Relaxed structures from a DFT study of the reaction O-SnBr3* + NH3 → O-SnBr2(NH2)* + HBr (co-reactant's ligand exchange; following O-H* + SnBr4 → O-SnBr3* + HBr; the grafted Sn is bonded to one O of the surface) on α-cristobalite SiO2(101) with 4.9 single silanols per nm²

They can include metastable forms, forms that only their symmetry keeps from distorting, and reference structures, such as a clean host or a free molecule. Many lattices were held, and may come from another functional. Learned potentials proposed many of the starting structures, and made any amorphous part.

A slab (2 Br, 17 H, 1 N, 64 O, 32 Si and 1 Sn atoms), relaxed in r2SCAN+rVV10 with the first 40 atoms held:
117
Lattice="12.8567 0 0 -2.0524 12.6918 0 0 0 25" pbc="T T F"
H 7.08 2.814 6
H 3.353 5.987 6
H -0.375 9.16 6
H 8.755 12.333 6
H 1.73 0.184 6.474
H 10.859 3.357 6.474
H 7.132 6.53 6.474
H 3.405 9.703 6.474
O 5.86 1.102 7.332
O 2.133 4.275 7.332
O 11.262 7.448 7.332
O 7.535 10.621 7.332
Si 6.589 2.542 7.355
Si 2.862 5.715 7.355
Si -0.866 8.888 7.355
Si 8.264 12.061 7.355
Si 2.254 0.295 7.843
O 9.267 0.518 7.774
Si 11.383 3.467 7.843
O 5.539 3.691 7.774
Si 7.656 6.64 7.843
O 1.812 6.864 7.774
Si 3.929 9.813 7.843
O 10.941 10.037 7.774
O 0 2.816 7.898
O 9.129 5.989 7.898
O 5.402 9.162 7.898
O 1.675 12.335 7.898
Si 5.232 0.017 8.345
O 2.383 1.84 8.29
Si 1.505 3.19 8.345
O 11.512 5.013 8.29
Si 10.634 6.363 8.345
O 7.785 8.186 8.29
Si 6.907 9.536 8.345
O 4.058 11.358 8.29
O 7.806 2.577 8.414
O 4.078 5.75 8.414
O 0.351 8.923 8.414
O 9.481 12.096 8.414
Si 10.774 11.237 8.849
Si 9.108 1.72 8.853
O 10.408 2.677 8.866
Si 5.379 4.892 8.852
O 6.681 5.849 8.865
Si 1.652 8.066 8.856
O 2.954 9.022 8.866
O -0.773 12.187 8.869
O 5.239 0.651 9.832
O 1.532 3.823 9.827
O 10.67 7.008 9.821
O 6.929 10.183 9.822
O 5.197 4.313 10.349
O 10.513 10.657 10.332
O 8.933 1.144 10.354
O 1.473 7.498 10.361
O 0.113 2.124 11.245
O 9.231 5.311 11.213
O 5.486 8.498 11.22
O 1.758 11.67 11.246
Si 4.584 0.402 11.288
Si 0.876 3.555 11.272
Si 10.001 6.737 11.257
Si 6.27 9.914 11.264
O -0.159 4.752 11.606
O 8.964 7.926 11.597
O 5.245 11.108 11.628
O 3.578 1.608 11.659
Si 11.048 10.821 11.849
Si 9.421 1.346 11.887
Si 5.682 4.523 11.881
Si 1.94 7.694 11.902
O -0.339 10.168 11.955
O 10.891 0.732 12.137
O 7.158 3.914 12.124
O 3.42 7.1 12.151
O 9.533 2.909 12.279
O 5.8 6.089 12.257
O 2.035 9.255 12.312
Si 1.166 10.618 12.335
O -1.658 12.376 12.262
O 5.767 0.418 12.398
Si 12.447 1.08 12.381
O 2.032 3.592 12.4
Si 8.704 4.29 12.364
O 11.158 6.756 12.388
Si 4.971 7.469 12.371
O 7.435 9.931 12.387
Si -0.38 5.886 12.744
Si 8.745 9.051 12.744
Si 5.039 12.256 12.749
O 8.362 0.561 12.827
Si 3.36 2.752 12.797
O 4.641 3.744 12.837
O 0.894 6.878 12.833
O 10.028 10.032 12.832
O -0.17 1.753 13.846
O 8.93 5 13.818
O 5.226 8.165 13.824
O 1.218 11.349 13.762
H 6.142 8.136 14.14
H 0.732 1.695 14.194
O 3.028 2.124 14.246
H 9.839 4.959 14.154
O -0.74 5.173 14.166
O 8.385 8.323 14.158
O 4.753 11.585 14.212
H -0.34 4.313 14.341
H 8.725 7.429 14.289
H 4.989 10.656 14.332
H 3.715 1.616 14.746
H 5.725 0.431 15.503
Sn 1.78 11.419 15.609
N 4.748 0.531 15.773
Br 2.939 9.336 16.179
H 4.72 0.865 16.733
Br -0.297 11.632 16.902

A slab (2 Br, 17 H, 1 N, 64 O, 32 Si and 1 Sn atoms), relaxed in r2SCAN+rVV10 with the first 40 atoms held:
117
Lattice="12.8567 0 0 -2.0524 12.6918 0 0 0 25" pbc="T T F"
H 7.08 2.814 6
H 3.353 5.987 6
H -0.375 9.16 6
H 8.755 12.333 6
H 1.73 0.184 6.474
H 10.859 3.357 6.474
H 7.132 6.53 6.474
H 3.405 9.703 6.474
O 5.86 1.102 7.332
O 2.133 4.275 7.332
O 11.262 7.448 7.332
O 7.535 10.621 7.332
Si 6.589 2.542 7.355
Si 2.862 5.715 7.355
Si -0.866 8.888 7.355
Si 8.264 12.061 7.355
Si 2.254 0.295 7.843
O 9.267 0.518 7.774
Si 11.383 3.467 7.843
O 5.539 3.691 7.774
Si 7.656 6.64 7.843
O 1.812 6.864 7.774
Si 3.929 9.813 7.843
O 10.941 10.037 7.774
O 0 2.816 7.898
O 9.129 5.989 7.898
O 5.402 9.162 7.898
O 1.675 12.335 7.898
Si 5.232 0.017 8.345
O 2.383 1.84 8.29
Si 1.505 3.19 8.345
O 11.512 5.013 8.29
Si 10.634 6.363 8.345
O 7.785 8.186 8.29
Si 6.907 9.536 8.345
O 4.058 11.358 8.29
O 7.806 2.577 8.414
O 4.078 5.75 8.414
O 0.351 8.923 8.414
O 9.481 12.096 8.414
Si 1.646 8.065 8.849
Si 10.778 11.239 8.847
Si 9.108 1.72 8.853
O 10.409 2.676 8.866
Si 5.379 4.894 8.854
O 6.682 5.848 8.866
O 2.955 9.015 8.869
O -0.772 12.19 8.867
O 5.248 0.642 9.836
O 1.548 3.828 9.823
O 10.662 7.005 9.823
O 6.945 10.156 9.836
O 1.407 7.485 10.338
O 10.548 10.663 10.335
O 8.933 1.144 10.355
O 5.188 4.333 10.358
O 0.136 2.104 11.211
O 9.252 5.296 11.224
Si 4.617 0.368 11.297
Si 0.893 3.535 11.263
Si 10.016 6.726 11.271
O 5.533 8.46 11.251
Si 6.323 9.875 11.295
O 1.824 11.619 11.26
O -0.152 4.716 11.607
O 8.984 7.909 11.639
O 3.591 1.552 11.681
O 5.291 11.069 11.654
Si 11.092 10.831 11.849
Si 9.44 1.336 11.884
Si 5.681 4.512 11.891
Si 1.925 7.634 11.861
O 3.402 6.995 11.995
O -0.296 10.173 11.966
O 10.915 0.725 12.112
O 7.161 3.905 12.098
O 9.537 2.896 12.29
O 5.775 6.066 12.332
Si 4.917 7.435 12.34
O 2.063 9.183 12.306
Si 1.224 10.566 12.342
O -1.614 12.387 12.264
O 5.807 0.393 12.399
Si 12.469 1.078 12.36
O 2.049 3.557 12.39
Si 8.704 4.278 12.366
O 11.19 6.732 12.383
O 7.478 9.882 12.424
O 8.401 0.534 12.833
Si 3.371 2.714 12.799
O 4.656 3.699 12.838
Si -0.37 5.843 12.75
O 0.917 6.825 12.836
Si 8.818 9.04 12.796
O 10.068 10.063 12.827
Si 5.077 12.231 12.754
O -0.166 1.779 13.817
O 8.874 4.981 13.827
O 5.038 8.225 13.761
O 1.32 11.264 13.785
H 0.728 1.708 14.185
H 9.779 5.03 14.169
O -0.718 5.123 14.169
O 4.767 11.571 14.223
O 3.035 2.103 14.256
H -0.405 4.217 14.285
H 8.426 7.44 14.296
O 8.697 8.364 14.258
H 5.163 10.706 14.392
H 4.461 7.971 14.487
H 3.736 1.617 14.755
H 5.807 0.496 15.483
Sn 1.913 11.424 15.61
N 4.829 0.559 15.759
Br 3.09 9.388 16.376
H 4.794 0.891 16.72
Br -0.147 11.604 16.933

A slab (2 Br, 17 H, 1 N, 64 O, 32 Si and 1 Sn atoms), relaxed in r2SCAN+rVV10 with the first 40 atoms held:
117
Lattice="12.8567 0 0 -2.0524 12.6918 0 0 0 25" pbc="T T F"
H 7.08 2.814 6
H 3.353 5.987 6
H -0.375 9.16 6
H 8.755 12.333 6
H 1.73 0.184 6.474
H 10.859 3.357 6.474
H 7.132 6.53 6.474
H 3.405 9.703 6.474
O 5.86 1.102 7.332
O 2.133 4.275 7.332
O 11.262 7.448 7.332
O 7.535 10.621 7.332
Si 6.589 2.542 7.355
Si 2.862 5.715 7.355
Si -0.866 8.888 7.355
Si 8.264 12.061 7.355
Si 2.254 0.295 7.843
O 9.267 0.518 7.774
Si 11.383 3.467 7.843
O 5.539 3.691 7.774
Si 7.656 6.64 7.843
O 1.812 6.864 7.774
Si 3.929 9.813 7.843
O 10.941 10.037 7.774
O 0 2.816 7.898
O 9.129 5.989 7.898
O 5.402 9.162 7.898
O 1.675 12.335 7.898
Si 5.232 0.017 8.345
O 2.383 1.84 8.29
Si 1.505 3.19 8.345
O 11.512 5.013 8.29
Si 10.634 6.363 8.345
O 7.785 8.186 8.29
Si 6.907 9.536 8.345
O 4.058 11.358 8.29
O 7.806 2.577 8.414
O 4.078 5.75 8.414
O 0.351 8.923 8.414
O 9.481 12.096 8.414
Si 9.103 1.72 8.849
Si 5.383 4.896 8.845
Si 10.775 11.239 8.846
O 10.41 2.671 8.865
O 6.682 5.852 8.865
Si 1.65 8.066 8.857
O 2.955 9.019 8.867
O -0.773 12.187 8.869
O 5.251 0.631 9.842
O 10.685 7.012 9.818
O 6.931 10.176 9.825
O 1.548 3.781 9.851
O 8.876 1.15 10.339
O 5.214 4.318 10.342
O 10.518 10.658 10.33
O 1.452 7.499 10.359
O 9.291 5.269 11.188
O 5.477 8.494 11.215
Si 4.627 0.356 11.306
O 0.117 2.086 11.276
Si 0.905 3.499 11.304
Si 10.031 6.708 11.255
Si 6.274 9.904 11.27
O 1.779 11.634 11.255
O -0.112 4.707 11.645
O 8.97 7.869 11.609
O 5.264 11.104 11.64
O 3.615 1.565 11.68
Si 9.417 1.319 11.855
Si 5.731 4.54 11.859
Si 1.939 7.673 11.896
Si 11.039 10.794 11.85
O 10.876 0.648 11.987
O -0.342 10.149 11.963
O 7.2 3.92 12.099
O 3.419 7.061 12.098
O 9.577 2.876 12.268
Si 8.754 4.261 12.345
O 5.827 6.101 12.252
O 2.032 9.228 12.33
Si 1.166 10.595 12.339
O -1.673 12.337 12.318
O 5.788 0.36 12.429
Si 12.397 1.033 12.373
O 2.058 3.499 12.448
O 11.191 6.727 12.381
Si 4.958 7.46 12.356
O 7.441 9.875 12.389
O 8.377 0.572 12.833
Si 3.439 2.734 12.785
O 4.689 3.755 12.811
Si -0.356 5.855 12.762
O 0.915 6.85 12.845
Si 8.748 8.999 12.751
O 10.025 9.989 12.819
Si 5.085 12.228 12.799
O 12.539 1.705 13.839
O 8.971 4.983 13.795
O 5.12 8.148 13.823
O 1.258 11.337 13.769
H 9.876 4.947 14.141
O -0.723 5.15 14.186
H 8.682 7.345 14.25
H 6.021 8.224 14.165
O 8.428 8.274 14.173
O 3.326 2.12 14.3
H -0.374 4.261 14.328
H 4.61 10.684 14.343
O 4.987 11.567 14.27
H 0.162 1.146 14.502
H 4.181 2.032 14.735
H 1.983 1.157 15.478
Sn 0.388 11.368 15.503
N 1.334 0.379 15.637
Br -1 9.372 15.762
H 0.961 0.469 16.58
Br 2.27 11.371 17.087

A slab (2 Br, 17 H, 1 N, 64 O, 32 Si and 1 Sn atoms), relaxed in r2SCAN+rVV10 with the first 40 atoms held:
117
Lattice="12.8567 0 0 -2.0524 12.6918 0 0 0 25" pbc="T T F"
H 7.08 2.814 6
H 3.353 5.987 6
H -0.375 9.16 6
H 8.755 12.333 6
H 1.73 0.184 6.474
H 10.859 3.357 6.474
H 7.132 6.53 6.474
H 3.405 9.703 6.474
O 5.86 1.102 7.332
O 2.133 4.275 7.332
O 11.262 7.448 7.332
O 7.535 10.621 7.332
Si 6.589 2.542 7.355
Si 2.862 5.715 7.355
Si -0.866 8.888 7.355
Si 8.264 12.061 7.355
Si 2.254 0.294 7.843
O 9.266 0.518 7.774
Si 11.383 3.467 7.843
O 5.539 3.691 7.774
Si 7.656 6.64 7.843
O 1.812 6.864 7.774
Si 3.929 9.813 7.843
O 10.942 10.037 7.774
O 0 2.816 7.898
O 9.129 5.989 7.898
O 5.402 9.162 7.898
O 1.675 12.335 7.898
Si 5.232 0.017 8.345
O 2.383 1.84 8.29
Si 1.505 3.19 8.345
O 11.512 5.013 8.29
Si 10.634 6.363 8.345
O 7.785 8.186 8.29
Si 6.907 9.536 8.345
O 4.058 11.358 8.29
O 7.806 2.577 8.414
O 4.078 5.75 8.414
O 0.351 8.923 8.414
O 9.48 12.096 8.414
Si 10.775 11.238 8.849
Si 9.108 1.719 8.853
O 10.408 2.676 8.866
Si 5.38 4.893 8.852
O 6.681 5.85 8.866
Si 1.653 8.066 8.856
O 2.955 9.023 8.867
O -0.773 12.187 8.869
O 5.239 0.652 9.832
O 1.53 3.823 9.827
O 10.667 7.008 9.822
O 6.929 10.186 9.821
O 5.197 4.311 10.348
O 10.519 10.655 10.332
O 8.934 1.139 10.353
O 1.475 7.501 10.361
O 9.224 5.32 11.22
O 5.484 8.505 11.22
Si 4.583 0.41 11.287
O 0.104 2.135 11.252
Si 0.873 3.562 11.274
Si 9.998 6.743 11.26
Si 6.269 9.921 11.263
O 1.755 11.678 11.252
O -0.156 4.766 11.605
O 8.966 7.937 11.6
O 5.244 11.115 11.625
O 3.578 1.617 11.654
Si 11.053 10.827 11.849
Si 9.422 1.347 11.885
Si 5.682 4.525 11.879
Si 1.943 7.701 11.902
O -0.336 10.174 11.966
O 10.889 0.731 12.144
O 7.156 3.915 12.129
O 5.801 6.092 12.247
O 3.421 7.105 12.155
O 9.534 2.911 12.268
O 2.041 9.263 12.309
Si 1.17 10.625 12.342
O -1.654 12.383 12.252
O 5.766 0.427 12.398
Si 12.445 1.083 12.384
O 2.029 3.599 12.401
Si 8.703 4.291 12.367
O 11.157 6.763 12.389
Si 4.974 7.472 12.37
O 7.435 9.941 12.385
Si -0.379 5.897 12.744
Si 8.745 9.064 12.744
Si 5.038 12.263 12.746
O 8.361 0.566 12.828
Si 3.358 2.758 12.795
O 4.638 3.751 12.837
O 0.895 6.89 12.833
O 10.029 10.043 12.832
O 8.932 4.987 13.825
O 5.234 8.162 13.825
O 1.231 11.349 13.772
O -0.17 1.743 13.853
H 6.153 8.137 14.134
H 0.734 1.686 14.199
O 3.03 2.126 14.243
H 9.842 4.948 14.157
O -0.741 5.19 14.168
O 8.377 8.345 14.161
O 4.745 11.592 14.209
H 8.754 7.472 14.325
H 5 10.669 14.34
H -0.309 4.353 14.371
H 3.727 1.63 14.744
H 5.751 0.468 15.493
Sn 1.819 11.441 15.61
N 4.773 0.561 15.764
Br 2.986 9.37 16.209
H 4.744 0.896 16.724
Br -0.241 11.655 16.932

A slab (2 Br, 17 H, 1 N, 64 O, 32 Si and 1 Sn atoms), relaxed in r2SCAN+rVV10 with the first 40 atoms held:
117
Lattice="12.8567 0 0 -2.0524 12.6918 0 0 0 25" pbc="T T F"
H 7.08 2.814 6
H 3.353 5.987 6
H -0.375 9.16 6
H 8.755 12.333 6
H 1.73 0.184 6.474
H 10.859 3.357 6.474
H 7.132 6.53 6.474
H 3.405 9.703 6.474
O 5.86 1.102 7.332
O 2.133 4.275 7.332
O 11.262 7.448 7.332
O 7.535 10.621 7.332
Si 6.589 2.542 7.355
Si 2.862 5.715 7.355
Si -0.866 8.888 7.355
Si 8.264 12.061 7.355
Si 2.254 0.295 7.843
O 9.267 0.518 7.774
Si 11.383 3.467 7.843
O 5.539 3.691 7.774
Si 7.656 6.64 7.843
O 1.812 6.864 7.774
Si 3.929 9.813 7.843
O 10.941 10.037 7.774
O 0 2.816 7.898
O 9.129 5.989 7.898
O 5.402 9.162 7.898
O 1.675 12.335 7.898
Si 5.232 0.017 8.345
O 2.383 1.84 8.29
Si 1.505 3.19 8.345
O 11.512 5.013 8.29
Si 10.634 6.363 8.345
O 7.785 8.186 8.29
Si 6.907 9.536 8.345
O 4.058 11.358 8.29
O 7.806 2.577 8.414
O 4.078 5.75 8.414
O 0.351 8.923 8.414
O 9.481 12.096 8.414
Si 9.109 1.721 8.849
Si 5.379 4.891 8.85
Si 10.773 11.237 8.849
O 10.409 2.679 8.863
O 6.679 5.85 8.866
Si 1.651 8.067 8.852
O 2.956 9.019 8.869
O -0.771 12.184 8.869
O 5.262 0.623 9.845
O 1.54 3.83 9.824
O 10.686 7.014 9.817
O 6.903 10.166 9.834
O 8.943 1.148 10.346
O 5.194 4.291 10.339
O 10.505 10.662 10.333
O 1.452 7.503 10.356
O 0.181 2.071 11.219
O 9.238 5.313 11.183
Si 4.646 0.352 11.313
Si 0.901 3.52 11.268
Si 10.019 6.729 11.251
O 5.508 8.51 11.312
Si 6.291 9.933 11.309
O 1.816 11.617 11.275
O -0.165 4.679 11.631
O 8.988 7.915 11.604
O 3.61 1.544 11.67
O 5.289 11.13 11.704
Si 11.065 10.799 11.842
Si 9.456 1.363 11.868
Si 5.706 4.488 11.863
Si 1.938 7.639 11.893
O -0.318 10.144 11.897
O 10.923 0.728 12.091
O 7.186 3.883 12.082
O 3.424 7.044 12.092
O 9.598 2.931 12.242
O 5.817 6.056 12.231
Si 8.726 4.283 12.333
Si 1.175 10.573 12.33
O -1.633 12.346 12.286
O 5.794 0.372 12.447
Si 12.475 1.056 12.362
O 2.074 3.569 12.381
O 11.183 6.724 12.377
Si 4.965 7.417 12.376
O 2.021 9.185 12.384
O 7.492 9.932 12.391
O 8.4 0.629 12.825
Si 3.392 2.715 12.77
O 4.675 3.699 12.827
Si -0.378 5.832 12.75
O 0.921 6.793 12.824
Si 8.78 9.032 12.759
O 10.078 9.997 12.843
Si 5.112 12.279 12.851
O -0.164 1.76 13.818
O 8.924 5.004 13.787
O 1.222 11.267 13.793
O 5.096 7.997 13.895
H 0.731 1.7 14.18
O 3.022 2.092 14.229
H 9.818 4.941 14.154
O -0.746 5.142 14.181
H 8.691 7.367 14.245
H 5.992 8.208 14.197
O 8.435 8.296 14.169
H -0.395 4.258 14.341
O 5.069 11.714 14.346
H 3.582 1.399 14.592
H 4.429 11.048 14.69
H 3.645 8.987 15.008
N 3.417 9.832 15.538
Sn 1.47 10.361 15.507
Br -0.261 8.634 15.697
H 3.764 9.709 16.485
Br 1.183 12.165 17.142
